r2SCAN predicts that interstitial F at the coincidence interface of NiAl(110) with Si-terminated 3C-SiC(111) (one solute atom per 1.16 nm², matched at 10:14 surface cells, rotated by 10.9°, SiC strained by 1.4% and -0.6%) (remark: not checked against measurements; an idealized interface, with no sites tried inside the SiC) has an E_seg at the most stable site, relative to a bulk NiAl interstitial site (negative = bound) of -2.90 eV. PBEsol predicts that interstitial C at the coincidence interface of NiAl(110) with bcc Ta(110) (solute coverage 1 atom per 0.70 nm², 2:3 coincidence cell, 0° rotation, Ta strained 0.1% and 0.1%) (remark: not checked against measurements; an idealized interface, with no sites tried inside the Ta) has an E_seg at the most stable site, relative to a bulk NiAl interstitial site (negative = bound) of -3.55 eV. r2SCAN predicts that H_i at the Σ3 (112)[1-10] STGB in CsCl-type NiAl (most favorable interstitial site, 1 solute per 0.80 nm² of boundary) (remark: not checked against measurements) has an E_seg relative to a bulk NiAl interstitial site (negative = bound) of -0.36 eV.